{"formula": "Ga4InLi2", "sg": "No. 12", "xc": "PET-MAD-S 1.6 (machine-learned potential)", "remark": "doubtful: it relaxed to a cell whose proportions differ from the given one's by over 8%", "lowest zone-center optical phonon frequency (negative if imaginary) [1/cm]": 22.47}
{"formula": "YSeCl", "sg": "No. 59", "xc": "SevenNet-0+D3(BJ) (machine-learned potential)", "lowest zone-center optical phonon frequency (negative if imaginary) [1/cm]": 53.57}
{"formula": "Be2Si2P3Bi", "sg": "C2", "xc": "PET-OMAD-S (machine-learned potential)", "lowest zone-center optical phonon frequency (negative if imaginary) [1/cm]": 106.6}
{"formula": "Sc3Pt", "sg": "Cmcm", "xc": "PET-OMat-S (machine-learned potential)", "lowest zone-center optical phonon frequency (negative if imaginary) [1/cm]": 62.65}
{"formula": "In8Cu2AuNi", "sg": "No. 139", "xc": "PET-OMat-S (machine-learned potential)", "lowest zone-center optical phonon frequency (negative if imaginary) [1/cm]": 60.81}
{"formula": "Al2NiB2", "sg": "No. 127", "xc": "SevenNet-0 (machine-learned potential)", "lowest zone-center optical phonon frequency (negative if imaginary) [1/cm]": 118.3}
{"formula": "Ru5Sc4Y", "sg": "No. 123", "xc": "MACE-MPA-0 (machine-learned potential)", "lowest zone-center optical phonon frequency (negative if imaginary) [1/cm]": 42.88}
{"formula": "Na2Al2As3", "sg": "P21/c", "case": "+1.2% biaxial strain in the (010) plane", "xc": "PBEsol", "lowest zone-center optical phonon frequency (negative if imaginary) [1/cm]": 31.61}
{"formula": "ZnMgPb2Se4", "sg": "No. 6", "xc": "PET-OMat-S (machine-learned potential)", "lowest zone-center optical phonon frequency (negative if imaginary) [1/cm]": 21.52}
{"formula": "PbCuDy", "sg": "No. 216", "xc": "MACE-MPA-0 (machine-learned potential)", "lowest zone-center optical phonon frequency (negative if imaginary) [1/cm]": 110.4}
{"formula": "Bi2Sr2BaO6", "sg": "No. 139", "xc": "MACE-MPA-0+D3(BJ) (machine-learned potential)", "lowest zone-center optical phonon frequency (negative if imaginary) [1/cm]": -80.99}
{"formula": "C4H6O", "sg": "No. 15", "xc": "rVV10", "lowest zone-center optical phonon frequency (negative if imaginary) [1/cm]": 47.30}
{"formula": "B7P2AsSb4", "sg": "R3m", "xc": "PET-MAD-S 1.6 (machine-learned potential)", "lowest zone-center optical phonon frequency (negative if imaginary) [1/cm]": 57.76}
{"formula": "AlIn5N3P3", "sg": "No. 156", "xc": "PET-OMAD-S (machine-learned potential)", "lowest zone-center optical phonon frequency (negative if imaginary) [1/cm]": 32.93}
{"formula": "Pb3MgTeSSe2", "sg": "C2/m", "xc": "MACE-MPA-0 (machine-learned potential)", "lowest zone-center optical phonon frequency (negative if imaginary) [1/cm]": -125.5}
{"formula": "CoMn4Nb", "sg": "No. 216", "xc": "r²SCAN", "remark": "doubtful", "lowest zone-center optical phonon frequency (negative if imaginary) [1/cm]": 106.8}
{"formula": "Li3N", "sg": "P6/mmm", "case": "-1% biaxial strain in the (0001) plane", "xc": "PBEsol", "lowest zone-center optical phonon frequency (negative if imaginary) [1/cm]": -103.0, "mean clamped-ion dielectric constant": 5.947, "direction-averaged n(0)": 2.439, "experimental value": "unstrained Li3N (P6/mmm): refractive index 2.12 (at 589 nm, only one index listed)"}
{"formula": "Ag3InSn2", "sg": "P6/mmm", "xc": "MACE-MPA-0 (machine-learned potential)", "lowest zone-center optical phonon frequency (negative if imaginary) [1/cm]": -27.39}
{"formula": "Fe5Mn2Ti", "sg": "No. 139", "xc": "PBEsol", "remark": "doubtful: it relaxed to a cell whose proportions differ from the given one's by over 8%", "lowest zone-center optical phonon frequency (negative if imaginary) [1/cm]": 137.6}
{"formula": "Ag2TiSe3", "sg": "Cmc21", "xc": "MACE-MPA-0 (machine-learned potential)", "lowest zone-center optical phonon frequency (negative if imaginary) [1/cm]": 30.54}
{"formula": "C7H4F2Se", "sg": "P21/m", "xc": "r2SCAN+D3(BJ)", "lowest zone-center optical phonon frequency (negative if imaginary) [1/cm]": 24.21}
{"formula": "Y2S2Te", "sg": "P-3m1", "xc": "PBEsol", "lowest zone-center optical phonon frequency (negative if imaginary) [1/cm]": 89.94, "mean clamped-ion dielectric constant": 8.268, "direction-averaged n(0)": 2.876}
{"formula": "Ca2SnSe4", "sg": "Cmmm", "xc": "PBEsol", "lowest zone-center optical phonon frequency (negative if imaginary) [1/cm]": 58.57, "threshold energy for strong absorption (10 per micrometer) [eV]": 2.018, "589 nm reflectivity [%]": 25.34, "real refractive index (589 nm)": 2.928, "589 nm extinction coefficient": 0.506, "real refractive index (193 nm)": 1.645}
{"formula": "Bi4Al4GaInP2", "sg": "No. 8", "xc": "MACE-MPA-0+D3(BJ) (machine-learned potential)", "lowest zone-center optical phonon frequency (negative if imaginary) [1/cm]": 30.82}